Computed values

second transition state in the aqueous cleavage of the B-O bond of B(OH)2-OSi(OH)3 (a cluster model of borosilicate glass) by H3PO4, 4 further explicit waters, etchant at 1 mol/L, associative path; at this point: H transfer by ωB97M-V/SMD//B3LYP-D4 => Wiberg bond order between the central B and the leaving O 0.61, partial charge on the central B from IAO population analysis 0.89 e, IAO charge on the leaving O -0.83 e